NaAlGe (P4/nmm), r2SCAN structure by GGA-PBEsol -> Sharvin conductance per unit area through the (001) plane 0.0286 ×10¹⁵ S/m², Sharvin conductance per unit area through the (100) plane 0.144 ×10¹⁵ S/m², Sharvin conductance per unit area through the (110) plane 0.157 ×10¹⁵ S/m², Sharvin conductance per unit area through the (101) plane 0.127 ×10¹⁵ S/m², Sharvin conductance per unit area through the (111) plane 0.146 ×10¹⁵ S/m²
Pt2Al3 (P-3m1) by r²SCAN (remark: not checked against measurements) -> Sharvin conductance per unit area through the (0001) plane 0.321 ×10¹⁵ S/m², Sharvin conductance per unit area through the (10-10) plane 0.483 ×10¹⁵ S/m², Sharvin conductance per unit area through the (11-20) plane 0.486 ×10¹⁵ S/m², Sharvin conductance per unit area through the (10-11) plane 0.440 ×10¹⁵ S/m², average Sharvin conductance per unit area over all plane orientations 0.436 ×10¹⁵ S/m²
LuPtIn (P-62m), at the r2SCAN equilibrium geometry by r2SCAN + SOC -> Sharvin conductance per unit area through the (0001) plane 0.553 ×10¹⁵ S/m², Sharvin conductance per unit area through the (10-10) plane 0.304 ×10¹⁵ S/m², Sharvin conductance per unit area through the (11-20) plane 0.310 ×10¹⁵ S/m², Sharvin conductance per unit area through the (10-11) plane 0.538 ×10¹⁵ S/m²
LaRu3B2 (P6/mmm), at the r2SCAN equilibrium geometry by LAK -> Sharvin conductance per unit area through the (0001) plane 0.758 ×10¹⁵ S/m², Sharvin conductance per unit area through the (10-10) plane 0.626 ×10¹⁵ S/m², Sharvin conductance per unit area through the (11-20) plane 0.627 ×10¹⁵ S/m², Sharvin conductance per unit area through the (10-11) plane 0.763 ×10¹⁵ S/m²
ZrCu2Cd (Fm-3m), at the r2SCAN equilibrium geometry by HSE -> Sharvin conductance per unit area through the (001) plane 0.407 ×10¹⁵ S/m², Sharvin conductance per unit area through the (110) plane 0.430 ×10¹⁵ S/m², Sharvin conductance per unit area through the (111) plane 0.444 ×10¹⁵ S/m²
LaAlGe (I41md), r2SCAN structure by r²SCAN -> Sharvin conductance per unit area through the (001) plane 0.0520 ×10¹⁵ S/m², Sharvin conductance per unit area through the (100) plane 0.0664 ×10¹⁵ S/m², Sharvin conductance per unit area through the (110) plane 0.0709 ×10¹⁵ S/m², Sharvin conductance per unit area through the (101) plane 0.0662 ×10¹⁵ S/m², Sharvin conductance per unit area through the (111) plane 0.0707 ×10¹⁵ S/m²
NbPSe (Immm), r2SCAN-optimized geometry with lattice parameters a < b < c by HSE -> Sharvin conductance per unit area through the (111) plane 0.281 ×10¹⁵ S/m²
YPtSn (Pnma), DFT-r2SCAN optimised structure, b0 < a0 < c0 by LAK -> Sharvin conductance per unit area through the (111) plane 0.449 ×10¹⁵ S/m²